A nitrogen substitutional on oxygen next to a nitrogen substitutional on oxygen (NO–NO) in sapphire (aluminium oxide) (charge -1, spin 1/2, about C1 symmetry, nucleus: Al with 5 O at 1.87 to 1.98 Å and 1 N at 1.88 Å, 1.88 Å from the atom with the most spin) was studied in HSE06 hybrid DFT, where its ²⁷Al quadrupolar coupling constant equals -6.48 MHz, its asymmetry parameter η equals 0.31, its integrated spin magnetization in the atom's Voronoi volume equals 0.005 electrons, its atomic s spin population ρs (PAW sphere) equals -0.002 electrons, its l = 1 component of the spin population in the atom's PAW sphere equals -0.001 electrons and its Nd↑ − Nd↓ in the atom's PAW sphere equals 0.002 electrons.